DFT results

cubic CaO (calcium oxide) (Fm3̄m, no. 225), under uniaxial tension along [110], all other stress components relaxed / r2SCAN meta-GGA / E_strain at tensile strain ε = 1% 0.8 meV per atom / E_strain at tensile strain ε = 2.5% 5.1 meV per atom / E_strain at tensile strain ε = 5% 19.4 meV per atom / E_strain at tensile strain ε = 7.5% 41.8 meV per atom / E_strain at tensile strain ε = 10% 71.0 meV per atom / E_strain at tensile strain ε = 12.5% 105.9 meV per atom
Ru (ruthenium) (P6₃/mmc, no. 194), ordered alloy with Ca substituting for 1 of 16 Ru atoms, neutral Ru₁₅Ca supercell, space group P6̄m2, uniaxial tension along [0001], all other stress components relaxed / r2SCAN meta-GGA (remark: run without spin, though a magnetic state lies lower at the highest stress) / E_strain at tensile strain ε = 15% 245.7 meV per atom / E_strain at tensile strain ε = 17.5% 303.4 meV per atom / E_strain at tensile strain ε = 20% 360.0 meV per atom
cubic CoSi₂ (cobalt disilicide) (Fm3̄m, no. 225), cubic fluorite phase, [211] tensile loading, zero lateral and shear stresses / r2SCAN meta-GGA / E_strain at tensile strain ε = 1% 0.8 meV per atom / E_strain at tensile strain ε = 2.5% 4.9 meV per atom / E_strain at tensile strain ε = 5% 19.1 meV per atom / E_strain at tensile strain ε = 7.5% 40.6 meV per atom
tetragonal MgF₂ (magnesium fluoride) (P4₂/mnm, no. 136), rutile structure, uniaxial tensile stress along [001] / r2SCAN meta-GGA / E_strain at tensile strain ε = 1% 0.6 meV per atom / E_strain at tensile strain ε = 2.5% 3.6 meV per atom / E_strain at tensile strain ε = 5% 13.6 meV per atom / E_strain at tensile strain ε = 7.5% 29.3 meV per atom / E_strain at tensile strain ε = 10% 49.8 meV per atom / E_strain at tensile strain ε = 12.5% 73.9 meV per atom
tetragonal TaAl₃ (tantalum trialuminide) (I4/mmm, no. 139), D0₂₂, equal biaxial tensile strain within the (110) plane, zero stress along the plane normal / r2SCAN meta-GGA / strain energy E_s at biaxial strain ε = 12% 366.4 meV per atom
WSe2 (P63/mmc), 2H polytype, in shear on (0001) along [1-100], other stresses relaxed / r2SCAN+rVV10 / strain energy at 1.4% shear strain 0.2 meV per atom / strain energy at 2.4% shear strain 0.6 meV per atom / strain energy at 3% shear strain 0.9 meV per atom / strain energy at 3.5% shear strain 1.2 meV per atom / strain energy at 4.4% shear strain 1.7 meV per atom / strain energy at 5.2% shear strain 2.4 meV per atom
cubic RuSi (ruthenium monosilicide) (Pm3̄m, no. 221), stretched equally in all directions within (111), thickness unconstrained / r2SCAN meta-GGA / strain energy E_s at biaxial strain ε = 0.8% 1.5 meV per atom / strain energy E_s at biaxial strain ε = 2% 9.6 meV per atom / strain energy E_s at biaxial strain ε = 4% 39.8 meV per atom
Mo (Im-3m), ordered alloy with Cu on 1 of 16 Mo sites, neutral Mo15Cu cell of symmetry Pm-3m, in tension along [100], other stresses relaxed / r2SCAN meta-GGA / E_strain at tensile strain ε = 1% 1.6 meV per atom / E_strain at tensile strain ε = 2.5% 9.8 meV per atom / E_strain at tensile strain ε = 5% 36.7 meV per atom / E_strain at tensile strain ε = 7.5% 77.2 meV per atom / E_strain at tensile strain ε = 10% 127.8 meV per atom / E_strain at tensile strain ε = 11.2% 155.5 meV per atom